compound, symmetry, functional, mass per unit volume [g/cm³], mean distance to the closest neighbouring atom [angstrom], a-axis length [angstrom], length of lattice vector b [angstrom], c-axis length [angstrom], interaxial angle β in the conventional cell [deg]
Ti4S2Te3Se3, #6, r2SCAN+rVV10, 5.102, 2.549, 6.139, 3.544, 13.28, 99.64